| compound | symmetry | system | theory | remark | result |
|---|---|---|---|---|---|
| A15 AuTa3 | Pm-3n, #223 | Ti_Au defect, 1 out of 8 | GGA-PBEsol | - | DOS within ~0.4 eV of E_F 1.025 states/eV per atom |
| BaNi4O8 (barium nickel oxide) | R-3m, #166 | Sn_Ni defect (site 1 of 2), 1 out of 8 | OFR2 | doubtful: the cells may differ in a second way, such as a distortion that only some of them made, so their differences needn't come from the stated change | DOS within ~0.4 eV of E_F 0.374 states/eV per atom; near-E_F spin polarization 74.49 % |
| Ca-Ag-Ga compound Ca3Ag8Ga | Cm, #8 | - | r2SCAN+SOC | - | DOS within ~0.4 eV of E_F 0.413 states/eV per atom |
| MoVSe4 (molybdenum vanadium selenide) | Pmma, #51 | Se_V^× defect, supercell of 24 atoms | rVV10 | - | DOS within ~0.4 eV of E_F 0.542 states/eV per atom; near-E_F spin polarization 2.33 %; largest atomic spin magnetic moment 0.521 μ_B |